Calculated properties

Q: What does r²SCAN+rVV10 give for InCr2BS6 (space group P-1)?
A: The net magnetic moment μ is 0.0 μ_B/atom.

Task: estimate the r²SCAN+rVV10 result for monoclinic P₄Ru₃Y (space group P2₁/m).
Answer: net magnetic moment μ 0.0 μ_B/atom

Q: What does DFT (r2SCAN) give for GeSi3O8 (space group P3221)?
A: The net magnetic moment μ is 0.0 μ_B/atom.

Q: What does DFT (r2SCAN) give for hexagonal Cr₂GaN₂Ti (space group P6₃/mmc)?
A: The net magnetic moment μ is 0.0 μ_B/atom.

Q: What does r²SCAN+rVV10 give for monoclinic FGaPt₂Se₅ (space group C2/m)?
A: The net magnetic moment μ is 0.0 μ_B/atom.

Task: estimate the r²SCAN+U result for monoclinic AsNiO₅V (space group C2/c) (remark: the magnetic order is undecided).
Answer: net magnetic moment μ 0.5 μ_B/atom

Q: What does DFT (r2SCAN) give for La2YCuO5 (space group Pmmm)?
A: The net magnetic moment μ is 0.0 μ_B/atom.

Task: estimate the r²SCAN+rVV10 result for monoclinic CMgO₅Si (space group Pc).
Answer: net magnetic moment μ 0.0 μ_B/atom

Task: estimate the DFT (r2SCAN) result for CaB2O4 (space group Pa-3).
Answer: net magnetic moment μ 0.0 μ_B/atom

Q: What does r²SCAN+U give for orthorhombic BiCaFeO₄ (space group Pmc2₁)?
A: The net magnetic moment μ is 0.0 μ_B/atom.

Q: What does DFT (r2SCAN) give for tetragonal rhenium dinitride (space group P4/mbm)?
A: The net magnetic moment μ is 0.0 μ_B/atom.

Q: What does DFT (r2SCAN) give for cubic CoPb₄Pd₄Zr₄ (space group P4̄3m)?
A: The net magnetic moment μ is 0.0 μ_B/atom.

Q: What does r²SCAN+rVV10 give for trigonal CoPt₂Te₄ (space group P3̄m1) (remark: the magnetic order is undecided)?
A: The net magnetic moment μ is 0.2 μ_B/atom.

Q: What does DFT (r2SCAN) give for Cs2MnH9 (space group P63/mmc)?
A: The net magnetic moment μ is 0.0 μ_B/atom.

Q: What does DFT (r2SCAN) give for triclinic Co₁₃Fe₂ (space group P1̄)?
A: The net magnetic moment μ is 2.0 μ_B/atom.

Q: What does DFT (r2SCAN) give for cubic CrMoTi₂ (space group F4̄3m)?
A: The net magnetic moment μ is 0.0 μ_B/atom.